Task: estimate the r2SCAN+rVV10 result for a free-standing (111) film of 5 cation layers cut from polar orthorhombic (Pca21) ZrO2 (polar axis c, 1×2 cell, with 3 × (OH⁻ added on the positive face and H⁺ added on the negative face) per 92 Å² cell) (remark: not checked against measurements).
Answer: eff. coordination no., cation layer 1 from the positive-polarization side 5.8, eff. coordination no., cation layer 2 from the positive-polarization side 6.9, eff. coordination no., cation layer 3 from the positive-polarization side 6.7, eff. coordination no., cation layer 4 from the positive-polarization side 6.7 and eff. coordination no., cation layer 5 from the positive-polarization side 5.9

Task: estimate the r2SCAN+rVV10 result for an unsupported (110) nanosheet comprising 3 cationic layers of t-Hf0.5Zr0.5O2 (P42/nmc) (3.6 x 3.6 x 5.2 Å reference cell for hkl, interleaved Hf and Zr planes, uncovered surfaces) (remark: not checked against measurements; the film left that phase as it relaxed, and what it became depends on the search).
Answer: layer-resolved ECoN averaged over both slab faces, cation layer 1 from the surface 4.7 and layer-resolved ECoN averaged over both slab faces, cation layer 2 from the surface 5.5

Task: estimate the r2SCAN+rVV10 result for a freestanding (100)-oriented HfO2 thin film 6 cation layers thick, cut from the ferroelectric orthorhombic Pca2_1 phase (ε_biaxial = +3%, bare slab, polar axis ∥ [001]) (remark: not checked against measurements; it may have no barrier to the lower form; only metastable).
Answer: layer-resolved ECoN averaged over both slab faces, cation layer 1 from the surface 4.9, layer-resolved ECoN averaged over both slab faces, cation layer 2 from the surface 5.9 and layer-resolved ECoN averaged over both slab faces, cation layer 3 from the surface 6.1